DFT results

orthorhombic NaNO₃ (space group Pnma, #62) was studied in r2SCAN+rVV10, where its formation enthalpy equals -1.03 eV per atom. In experiments on NaNO3 (R-3c), the formation enthalpy is -467.9 kJ/mol (298 K).
Within r2SCAN, Nb15WC16 (space group Im-3m) is found to have a formation enthalpy of -0.58 eV per atom.
orthorhombic W₈PdCu₈Ba₁₅O₄₈ (space group Pmm2, #25) was studied in r2SCAN+U, where its formation enthalpy equals -2.40 eV per atom.
hexagonal W₃TlTe₃ (space group P6₃/m, #176) was studied in r2SCAN+rVV10, where its formation enthalpy equals -0.14 eV per atom.